First-principles data

We ran PBE0-D3(BJ) on r²SCAN+rVV10 geometries on the reaction Si-H + HBr → Si-Br + H2 of one molecule with one Si-H bond in Si36N22C28H54 model of a-SiCN:H at 39 at% H (one representative 1.47 Å bond, attacked Si coordinated by 1 H and 3 N, leaving H by 1 Si) (remark: the glass is a bond-switching model) and found that its calculated band gap Eg at Γ of the pristine host (no molecule present) is 5.49 eV, its calculated Γ–Γ gap of the periodic cell at the reactant-complex geometry is 5.54 eV, its calculated band gap Eg at Γ for the transition structure is 4.75 eV and its calculated Eg(Γ) of the product cell is 5.52 eV.

We ran ωB97M-V/C-PCM//B3LYP-D4 on Si-N cleavage in SiH2(NH2)-NHSiH3 (cluster model of H-rich nitride or polysilazane, water as reactant and solvent) (associative pathway in pure water, 3 extra explicit H2O) (remark: this method missed its lab check) and found that its Gibbs free energy of the product complex relative to the separated reactants at 25 °C is -30.0 kJ/mol.

We ran LAK on r²SCAN geometries on an O atom (bonded to 2 In, 1 Ga and 1 Zn; 3.12 Å from the defect) at interstitial H (charge +1; as a hydroxyl; nearest metals In at 2.5 Å, Ga at 2.7 Å, In at 2.7 Å, In at 2.9 Å and Ga at 2.9 Å) in amorphous multicomponent oxide with In, Ga and Zn cations in a mole ratio of 2:1:2 (remark: such values missed their lab check; a learned potential made the glass) and found that its C_Q(¹⁷O) is 0.89 MHz.

When an In atom (neighbours O at 2.02, 2.09, 2.10 and 2.16 Å; nearest metal In at 3.23 Å; 2.33 Å from the defect) at an O vacancy (charge +1; the missing O was bonded to 3 In and 1 Ga; nearest metals In at 2.0 Å, In at 2.3 Å, In at 2.5 Å, Ga at 2.7 Å and Zn at 3.5 Å) in amorphous InGaZnO4 of low density (4.75 g/cm³) is calculated with LAK on r²SCAN geometries (remark: not checked against measurements; a learned potential made the glass; the isotropic part lacks core polarization; this form is never the stable one in HSE06), the isotropic hyperfine parameter a for In-115 is 442 MHz, the smallest-magnitude eigenvalue of the In-115 hyperfine matrix is 418 MHz, the ¹¹⁵In hyperfine coupling tensor principal component (intermediate in magnitude) is 422 MHz and the A_max(¹¹⁵In) (hyperfine principal value of largest magnitude) is 486 MHz.